DFT results

C2/m β-Ga₂O₃ with 1.67% V substitution on the Ga sublattice (6.3×10²⁰ dopants/cm³), ordered neutral dopants, site CN = 6 (O neighbors), undoped-host lattice (r2SCAN), w/o SOC | TASK on r²SCAN geometries (remark: not checked against measurements) | mean energy of the lowest minority-spin V d level in the conduction band (above the valence band edge): 5.55 eV | bottom of the lowest minority-spin V d level in the conduction band (above the valence band edge): 5.52 eV | top of the lowest minority-spin V d level in the conduction band (above the valence band edge): 5.65 eV | filling of the lowest minority-spin V d level in the conduction band: 0.0 % | share on V of the lowest minority-spin V d level in the conduction band: 84 %